[r²SCAN shifted to the HSE06 gap] glaserite-type Cr2NaK3O8: no(589 nm) = 1.89, refractive index along the c axis at 589 nm = 1.94 [measured: refractive index = 1.7278 (hexagonal, at 589 nm, in the basal plane), refractive index = 1.7361 (hexagonal, at 589 nm, along c)]
[r²SCAN+rVV10] Cs3Rb2I5 in C2/m: volume per atom = 53.2 Å3/atom
[r²SCAN] Sc5CO5 in C2/m: rigidity modulus = 117 GPa, Young's modulus (Y) = 285 GPa, ν = 0.22, theoretical density = 4.01 g/cm³, B = 170 GPa, universal elastic anisotropy index = 0.08
[r²SCAN+U shifted to the HSE06 gap] MoZnLa2O6 in P-1: refractive index at 589 nm for light polarized at 59° to b = 2.24, 589 nm refractive index along an indicatrix axis inclined at 40° to a = 2.27, RI at 589 nm (11° from the c axis) = 2.34
[r²SCAN] Sc4AgZn3 in R-3m: elastic modulus c11 = 158 GPa, elastic modulus c12 = 52.9 GPa, elastic modulus c13 = 39.9 GPa, elastic modulus c33 = 172 GPa, elastic modulus c44 = 38.8 GPa, elastic modulus c14 = -19.7 GPa
[HSE06] UCoI6 in P-1: calculated bandgap = 2.46 eV
[r²SCAN+rVV10] BiInMg3 in Cmcm: heat of formation = -0.14 eV/atom
[r²SCAN] kappa-phase Mo4Zr9O3: reflectivity (450 nm) = 55 %, reflectivity (550 nm) = 56 %, reflectivity (633 nm) = 59 %, reflectivity (650 nm) = 59 %
[HSE06] TlW(PO4)2 in P-1: magnitude of the largest W magnetic moment within atomic spheres = 0.44 μB
[r²SCAN] AgPt2Pd3 in P4/mmm: magnetic moment = 0.20 Bohr magnetons per atom
[r²SCAN] SnRhNd in P-62m: ρλ along the worst axis = 23.5 ×10⁻¹⁶ Ω m²
[r²SCAN] Co15Mn2Y2 in R-3m: plasma frequency = 3.58 eV, Fermi velocity vF (rms) = 3.47 ×10⁵ m/s, ρ0λ product = 18.3 ×10⁻¹⁶ Ω m², min. plasma freq. = 3.55 eV, largest intraband plasma frequency = 3.60 eV, product of resistivity and electron mean free path along the most favourable axis = 18.1 ×10⁻¹⁶ Ω m²